Formula; Theory; Remark; Result
tetragonal PaAs2(101)/rhombohedral La2GeI2(0001) interface; r²SCAN+rVV10; this method failed a lab check: work of separation; work of separation 0.26 J/m²
orthorhombic antimony selenide (101)/cubic manganese sulfide (100) interface; r²SCAN+rVV10; -; "work of separation 0.31 J/m²; shortest distance across 2.80 Å; interface dipole -0.26 eV"
hexagonal molybdenum phosphide (10-11)/rhombohedral iridium trifluoride (0001) interface; r²SCAN+rVV10; this method failed a lab check: work of separation; work of separation 3.15 J/m²
monoclinic Ni3Sn4(100)/tetragonal calcium peroxide (001) interface; r²SCAN+rVV10; this method failed a lab check: work of separation; work of separation 3.02 J/m²
CaF2-type nickel disilicide (110)/orthorhombic antimony trisulfide (101) interface; r²SCAN+rVV10; this method failed a lab check: work of separation; work of separation 0.47 J/m²
tetragonal BaNb7O9(001)/cubic iridium triphosphide (100) interface; r²SCAN+rVV10; this method failed a lab check: work of separation; work of separation 1.47 J/m²
hexagonal cadmium sulfide (10-10)/hexagonal indium nitride (0001)A interface; r²SCAN+rVV10; -; "work of separation 1.11 J/m²; shortest distance across 1.69 Å"
monoclinic alumina(100)/orthorhombic lanthanum lutetium oxide (100) interface; r²SCAN+rVV10; -; "work of separation 1.28 J/m²; shortest distance across 1.86 Å; interface dipole 1.03 eV"